Task: estimate the r2SCAN result for Mg₅Zn₃O₈ [No. 139].
Answer: bulk modulus K 176 GPa

Q: What does r²SCAN+rVV10 give for Na₃Zn₄InF₁₂ [No. 204]?
A: The volumetric mass density is 4.62 g/cm³, the ΔE vs. competing phases is 29 meV atom⁻¹ and the atomisation energy per atom is 3.83 eV/atom.

Task: estimate the r2SCAN result for BaLa₅ZnS₅ [No. 129].
Answer: surface energy γ of the lowest-energy face in its most stable termination 0.36 J/m²

Task: estimate the r²SCAN+rVV10 result for LiCa6Mg4ScS12 [C2].
Answer: volume 20.1 Å3/atom